DFT results

crystal, symmetry, system, method, result
VNb4N5, "P-6m2, #187", -, LDA, density of states within about 0.2 eV of the Fermi energy 0.152 states/eV per atom
InAlTe3, "R32, #155", -, LDA, density of states within about 0.2 eV of the Fermi energy 0.113 states/eV per atom
Ta2Li, P21/m, -, MS-PBEl, density of states within about 0.2 eV of the Fermi energy 1.035 states/eV per atom
TaW2NbP4, "P-6m2, #187", -, mBEEF, density of states within about 0.2 eV of the Fermi energy 0.415 states/eV per atom
LaZn5P, "P4/mmm, #123", on the lattice of LaPd5P, r²SCAN, density of states within about 0.2 eV of the Fermi energy 0.516 states/eV per atom
MoRu3RhAl3, Amm2, -, optB88-vdW, density of states within about 0.2 eV of the Fermi energy 0.271 states/eV per atom
BaZnCu2P2, "P-3m1, #164", -, AM05, density of states within about 0.2 eV of the Fermi energy 0.120 states/eV per atom
Hf2ZrSe4Te2, "P3m1, #156", -, r2SCAN+D3(BJ), density of states within about 0.2 eV of the Fermi energy 0.140 states/eV per atom
Hf3TiC2N2, P-6m2, -, vdW-DF-cx, density of states within about 0.2 eV of the Fermi energy 0.305 states/eV per atom
HfZrInAl, "P4mm, #99", -, HSEsol, density of states within about 0.2 eV of the Fermi energy 0.525 states/eV per atom; Fermi-surface average of v_F 5.135 10⁵ m/s
NiAu4Ag, "P4/mmm, #123", -, OFR2, density of states within about 0.2 eV of the Fermi energy 0.466 states/eV per atom
Sc5Co4Ni, "P4/mmm, #123", "+2.4% uniaxial strain along [100], other dimensions held", PBEsol, density of states within about 0.2 eV of the Fermi energy 0.535 states/eV per atom; DOS spin polarization near E_F 22.26 %; largest local spin magnetic moment μ_spin 0.464 μ_B; strain-induced change in total energy 4.338 meV per atom; applied uniaxial stress (σ > 0 for tension) 4.034 GPa